DFT results

HSE06 gives wurtzite-type Al0.75Sc0.25N with zinc substituted on 8.33% and silicon on 8.33% of the cation sites (stress-free, one quasi-random Al28Sc12Si4Zn4N48 cell, single domain) (remark: not checked against measurements) an elastic stiffness coefficient c11 (Voigt notation) of 324 GPa, an elastic stiffness coefficient c12 (Voigt notation) of 145 GPa, an elastic stiffness coefficient c13 (Voigt notation) of 126 GPa, an elastic stiffness coefficient c33 (Voigt notation) of 253 GPa and an elastic stiffness coefficient c44 (Voigt notation) of 101 GPa.
r²SCAN-D4//ωB97X-D3(BJ) predicts that gaseous SnBr3 (name: tin tribromide) (remark: not checked against measurements) has a vertical ionisation energy (VIE) of 9.01 eV, an adiabatic ionization energy of 8.34 eV, a vertical EA of 3.17 eV, an EA_ad of 3.90 eV and a vertical electron detachment energy of the anion of 4.19 eV.
CCSD(T)//ωB97X-D3(BJ) predicts that the gas-phase dissociation CH2FI → CH2F + I (remark: not checked against measurements) has a bond strength (BDE, 0 K) of 2.22 eV.
DD-RSH-CAM predicts that Cl incorporated on the P sublattice in zinc-blende boron phosphide (F-43m, #216) (remark: unreliable, as a larger cell changes the relaxation energy greatly) has a mean phonon energy ħω for electron capture at q = +2 of 57 meV.